DFT results

r²SCAN molecular dynamics run on monolayer MoS2 with O substituting for S at 2.9 per nm², recoil ejection of Mo from the surface, Mo given 19.8 eV along the outward surface normal, 4 Mo-S and 2 Mo-O bonds to the rest of the surface, Δz = 1.66 Å below the highest atom, 1.40 nm² cell, 0 K, single run finished: rise of the Mo (at 81.66 fs) = 3.52 Å, rise of the Mo (at 105.66 fs) = 4.05 Å, rise of the Mo (at 133.37 fs) = 4.54 Å, rise of the Mo (at 165.19 fs) = 5.01 Å, rise of the Mo (at 204.19 fs) = 5.51 Å